HCHO(ads) → HCO(ads) + H(ads) on MeCp-covered Ir(111) (1.9 MeCp/nm²), 1.61 nm² cell / harmonic transition-state theory on RPBE//rev-vdW-DF2 (remark: the saddle is mainly another motion than the bond's breaking) / base-10 logarithm of the forward reaction rate constant in s⁻¹ at 200 °C: 11.6 / base-10 logarithm of the forward reaction rate constant in s⁻¹ at 300 °C: 11.8 / base-10 logarithm of the forward reaction rate constant in s⁻¹ at 400 °C: 11.9 / log10 of the backward rate constant in site⁻¹ s⁻¹ at 300 °C and unit coverages: 5.7
reaction Ti(cyclo[CCHCHCHCH])(N(CH3)2)3* → Ti(N(CH3)2)3* + cyclo[CCHCHCHCH]* on Al-terminated γ-TiAl(110) / harmonic transition-state theory on optB88-vdW//rev-vdW-DF2 (remark: the same calculation in rev-vdW-DF2 missed its lab check on barriers; a lower path, on which other bonds change too, may exist; the barrier may be too low, as DFT didn't follow the whole path) / base-10 logarithm of the forward reaction rate constant in s⁻¹ at 200 °C: 5.7 / base-10 logarithm of the forward reaction rate constant in s⁻¹ at 300 °C: 6.8 / base-10 logarithm of the forward reaction rate constant in s⁻¹ at 400 °C: 7.6 / log10 of the backward rate constant in site⁻¹ s⁻¹ at 300 °C and unit coverages: 2.7
reaction SiOH* → OH* + Si* on Mo/Si-terminated tetragonal MoSi2(110) / harmonic transition-state theory on rev-vdW-DF2 (remark: this method missed its lab check on barriers; the barrier may be too low, as DFT didn't follow the whole path) / base-10 logarithm of the forward reaction rate constant in s⁻¹ at 200 °C: 4.8 / base-10 logarithm of the forward reaction rate constant in s⁻¹ at 300 °C: 6.2 / base-10 logarithm of the forward reaction rate constant in s⁻¹ at 400 °C: 7.1 / log10 of the backward rate constant in site⁻¹ s⁻¹ at 300 °C and unit coverages: 7.0
SiF* dissociation to F* and Si* on the Mo(111) surface / harmonic transition-state theory on r²SCAN+rVV10//rev-vdW-DF2 (remark: the same calculation in rev-vdW-DF2 missed its lab check on barriers) / base-10 logarithm of the forward reaction rate constant in s⁻¹ at 200 °C: 10.6 / base-10 logarithm of the forward reaction rate constant in s⁻¹ at 300 °C: 10.9 / base-10 logarithm of the forward reaction rate constant in s⁻¹ at 400 °C: 11.1 / log10 of the backward rate constant in site⁻¹ s⁻¹ at 300 °C and unit coverages: 6.5
Al(CH3)3Cl* → Al(CH3)2Cl* + CH3* on Ru(0001) / harmonic transition-state theory on r²SCAN+rVV10//rev-vdW-DF2 (remark: the same calculation in rev-vdW-DF2 missed its lab check on barriers; a bond is so stretched that an adsorbate may be little more than its pieces; the path may not begin at the reactant's pose; only an estimate, as no saddle converged; further bonds break past the saddle) / base-10 logarithm of the forward reaction rate constant in s⁻¹ at 200 °C: -1.9 / base-10 logarithm of the forward reaction rate constant in s⁻¹ at 300 °C: 0.8 / base-10 logarithm of the forward reaction rate constant in s⁻¹ at 400 °C: 2.7
*CH3OH → *CH3O + *H on the Al/Ir-terminated IrAl(110) facet / harmonic transition-state theory on rev-vdW-DF2 (remark: this method missed its lab check on barriers) / base-10 logarithm of the forward reaction rate constant in s⁻¹ at 200 °C: 9.7 / base-10 logarithm of the forward reaction rate constant in s⁻¹ at 300 °C: 10.2 / base-10 logarithm of the forward reaction rate constant in s⁻¹ at 400 °C: 10.6 / log10 of the backward rate constant in site⁻¹ s⁻¹ at 300 °C and unit coverages: 3.3 / log10 of the reactive sticking coefficient at 300 °C: -0.1
elementary step SiI2N(C(CH3)(NCH3))(CH3)* → SiI2* + Me-amd* on CsCl-structured RuSi(110) with mixed Ru/Si termination, Me-amd: N,N'-dimethylacetamidinate / harmonic transition-state theory on optB88-vdW//rev-vdW-DF2 (remark: the same calculation in rev-vdW-DF2 missed its lab check on barriers; further bonds break past the saddle) / base-10 logarithm of the forward reaction rate constant in s⁻¹ at 200 °C: 7.2 / base-10 logarithm of the forward reaction rate constant in s⁻¹ at 300 °C: 8.1 / base-10 logarithm of the forward reaction rate constant in s⁻¹ at 400 °C: 8.7 / log10 of the backward rate constant in site⁻¹ s⁻¹ at 300 °C and unit coverages: 11.6
SiI2N(C(CH3)(NCH(CH3)2))(CH(CH3)2)* → iPr-amd* + SiI2* on the Ni-terminated δ-Ni2Si(100) surface (axes b < a < c), iPr-amd: N,N'-diisopropylacetamidinate / harmonic transition-state theory on rev-vdW-DF2 (remark: this method missed its lab check on barriers) / base-10 logarithm of the forward reaction rate constant in s⁻¹ at 200 °C: 8.6 / base-10 logarithm of the forward reaction rate constant in s⁻¹ at 300 °C: 9.2 / base-10 logarithm of the forward reaction rate constant in s⁻¹ at 400 °C: 9.7
*CH2CHCH → *CH2CCH + *H on the Al/Rh-terminated RhAl(110) facet / harmonic transition-state theory on rev-vdW-DF2 (remark: this method missed its lab check on barriers) / base-10 logarithm of the forward reaction rate constant in s⁻¹ at 200 °C: 5.6 / base-10 logarithm of the forward reaction rate constant in s⁻¹ at 300 °C: 6.9 / base-10 logarithm of the forward reaction rate constant in s⁻¹ at 400 °C: 7.9 / log10 of the backward rate constant in site⁻¹ s⁻¹ at 300 °C and unit coverages: 2.0
elementary step BH2OC(CH3)(CHC(CH3)(O))* → BHOC(CH3)(CHC(CH3)(O))* + H* over the Cu(111) slab / harmonic transition-state theory on optB88-vdW//rev-vdW-DF2 (remark: the same calculation in rev-vdW-DF2 missed its lab check on barriers) / base-10 logarithm of the forward reaction rate constant in s⁻¹ at 200 °C: 6.9 / base-10 logarithm of the forward reaction rate constant in s⁻¹ at 300 °C: 8.0 / base-10 logarithm of the forward reaction rate constant in s⁻¹ at 400 °C: 8.8 / log10 of the backward rate constant in site⁻¹ s⁻¹ at 300 °C and unit coverages: 10.0 / log10 of the reactive sticking coefficient at 300 °C: -7.4
the reaction H2* + O* → OH* + H* on Al-terminated RuAl(100) / harmonic transition-state theory on r²SCAN+rVV10//rev-vdW-DF2 (remark: the same calculation in rev-vdW-DF2 missed its lab check on barriers) / log10(kf/s⁻¹) at 200 °C, per site at unit coverages: 7.7 / log10(kf/s⁻¹) at 300 °C, per site at unit coverages: 7.9 / log10(kf/s⁻¹) at 400 °C, per site at unit coverages: 8.1 / log10 of the backward rate constant in site⁻¹ s⁻¹ at 300 °C and unit coverages: 7.9
SiF2CH3_ad → SiFCH3_ad + F_ad on PtSi (011) (Si-terminated, axes b < a < c) / harmonic transition-state theory on optB88-vdW//rev-vdW-DF2 (remark: the same calculation in rev-vdW-DF2 missed its lab check on barriers) / base-10 logarithm of the forward reaction rate constant in s⁻¹ at 200 °C: 5.8 / base-10 logarithm of the forward reaction rate constant in s⁻¹ at 300 °C: 7.0 / base-10 logarithm of the forward reaction rate constant in s⁻¹ at 400 °C: 7.8 / log10 of the backward rate constant in site⁻¹ s⁻¹ at 300 °C and unit coverages: 7.2